First-principles data

Task: estimate the r2SCAN+rVV10 result for polar orthorhombic (Pca21) ZrO2 with Er on 6.25% of the cation sites and compensating vacancies on 1.56% of the O sites (clamped to the polar phase's (111) plane at +2% biaxial strain, in its own lowest orientation, one quasi-random Zr30Er2O63 cell) (remark: not checked against measurements).
Answer: smallest pseudocubic lattice constant 5.117 Å, intermediate-length cell edge in the pseudocubic setting 5.142 Å and longest cell edge in the pseudocubic setting 5.319 Å

Q: What does HSE06 hybrid DFT give for the tetragonal (P42/nmc) phase of ZrO₂ doped with Ho on 18.8% of cation sites, with 4.69% of the O sites vacant for charge compensation (0 GPa, Zr₂₆Ho₆O₆₁ quasirandom supercell, single configuration) (remark: not checked against measurements; the tetragonal cell is distorted, and is tetragonal only on average; nearer to cubic than to tetragonal)?
A: The smallest pseudocubic lattice constant is 5.143 Å, the intermediate-length cell edge in the pseudocubic setting is 5.146 Å and the longest cell edge in the pseudocubic setting is 5.150 Å.

Task: estimate the HSE06 hybrid DFT result for vacancy-compensated Pr-doped Hf₀.₅Zr₀.₅O₂ (monoclinic, P21/c) with 12.5% Pr on cation sites and 3.12% vacancies on O sites (0 GPa, Hf₁₄Zr₁₄Pr₄O₆₂ quasirandom supercell, single configuration) (remark: not checked against measurements).
Answer: smallest pseudocubic lattice constant 5.206 Å, intermediate-length cell edge in the pseudocubic setting 5.240 Å and longest cell edge in the pseudocubic setting 5.358 Å

Task: estimate the r2SCAN meta-GGA result for monoclinic (P21/c) Hf0.5Zr0.5O2 with Ga on 3.12% of the cation sites and P on 3.12% of the cation sites (stress-free, one quasi-random Hf15Zr15GaPO64 cell) (remark: not checked against measurements).
Answer: smallest pseudocubic lattice constant 5.136 Å, intermediate-length cell edge in the pseudocubic setting 5.160 Å and longest cell edge in the pseudocubic setting 5.359 Å